Computed values

r2SCAN ΔSCF on r2SCAN+rVV10 geometries run on clean MgO(100) surface, C atom (bonded to 3 H and N; one of 8 alike) of intact adsorbed Sn(NMe2)4, adsorbed at a surface density of 0.71 × 10¹⁴ per cm² (remark: its lab check passed, but had no case like this) finished: core-level C 1s binding energy (from the vacuum level of the adsorbate-free surface, calibrated to one measured line) = 290.18 eV
DD-PBE0 on HSE06 geometries run on zircon-type ZrSiO₄, vacant Zr site, charge -1, spin 1/2, about C1 symmetry, nucleus: Si with 4 O at 1.61 to 1.70 Å, 1.7 Å from the atom with the most spin (remark: this charge is never the stable one; the state is in doubt; the isotropic part lacks core polarization) finished: isotropic ²⁹Si hyperfine coupling a = 32.8 MHz, axial ²⁹Si hyperfine coupling b (A∥ = a + 2b) = -1.01 MHz
r2SCAN + T-matrix run on diamond (C), substitutional Cl impurity, defect charge of +1 (remark: not checked against measurements) finished: lowest resonant phonon-scattering frequency (sharp or broad, from the scattering phase shifts) = 11 THz
DFT-r2SCAN run on Mn substituting for Co at the Σ9 (221)[1-10] symmetric tilt grain boundary in fluorite CoSi2, one solute atom per 1.27 nm² (remark: not checked against measurements; a lower, rearranged form isn't counted; the fracture surfaces are metastable) finished: Rice-Wang change in the work of separation per solute atom (negative if embrittling) (solute at its most stable site on either fracture surface) = -0.82 eV, change in the work of separation per area (solute at its most stable site on either fracture surface) = -0.10 J/m², free-surface segregation energy from a substitutional site in bulk CoSi2 (negative if bound) (solute at its most stable site on either fracture surface) = -1.41 eV